First-principles data

Formula	Space group	Case	Functional	Remark	Result
Mg3CdZn4O8 (magnesium cadmium zinc oxide)	Pm, no. 6	+1% uniaxial strain along [001]	SevenNet-l3i5 (machine-learned potential)	-	energy relative to the unstrained structure 0.568 meV per atom; uniaxial stress (+ tensile, − compressive) 1.421 GPa
low clinoenstatite MgSiO3	-	+1.6% biaxial strain in the (010) plane	r2SCAN	-	energy relative to the unstrained structure 4.024 meV per atom; mean biaxial stress (tension positive) 3.754 GPa
ordered MoTe1.5S0.5	-	2D form, +2.4% biaxial strain in its plane	SevenNet-0 (machine-learned potential)	-	energy relative to the unstrained structure 9.568 meV per atom; average in-plane stress (tensile positive) 1.597 N/m
ordered Hf0.5Zr0.5O2	P-4m2, no. 115	+3% uniaxial strain along [110]	PBE	-	energy relative to the unstrained structure 12.30 meV per atom; uniaxial stress (+ tensile, − compressive) 11.81 GPa
CsAlO2 (cesium aluminum oxide)	Fd-3m, no. 227	-1% biaxial strain in the (001) plane	PBEsol	-	energy relative to the unstrained structure 1.161 meV per atom; mean biaxial stress (tension positive) -1.033 GPa
SnSi5C6	Cm, no. 8	-2.4% biaxial strain in the (001) plane	MACE-MPA-0 (machine-learned potential)	-	energy relative to the unstrained structure 16.69 meV per atom; mean biaxial stress (tension positive) -10.01 GPa
BaSrTi2O6	Fm-3m	+3% biaxial strain in the (001) plane	LDA	doubtful	energy relative to the unstrained structure 23.86 meV per atom
ordered Ga1.5Al0.5O3	R3, no. 146	+1.5% uniaxial strain along [0001]	PBEsol	-	energy relative to the unstrained structure 1.928 meV per atom; uniaxial stress (+ tensile, − compressive) 4.639 GPa
TlGaPAs	Pmm2, no. 25	+2% uniaxial strain along [001], other dimensions held	PBEsol	-	energy relative to the unstrained structure 2.629 meV per atom; uniaxial stress (+ tensile, − compressive) 1.782 GPa
K2TaNbO6	P4mm	-1% biaxial strain in the (001) plane	PBE	-	energy relative to the unstrained structure 2.936 meV per atom; mean biaxial stress (tension positive) -3.400 GPa
beta-NaFeO2-type ZnGeN2	-	-3% biaxial strain in the (001) plane	PBEsol	-	energy relative to the unstrained structure 28.23 meV per atom
Mg5HgSTe2Se3	Cm, no. 8	+1.2% biaxial strain in the (100) plane	PET-MAD-S 1.6 (machine-learned potential)	-	energy relative to the unstrained structure 1.521 meV per atom; mean biaxial stress (tension positive) 0.697 GPa